DFT results

[PBEsol] thortveitite-type In2Ge2O7, uniaxial strain ∥ [001]: -1%: energy relative to the unstrained structure = 0.599 meV/atom, uniaxial stress (tension positive) = -1.307 GPa
[PET-OMat-S (machine-learned potential)] layered perovskite Li2La2Ti3O10: volume per atom = 11.8 Å³/atom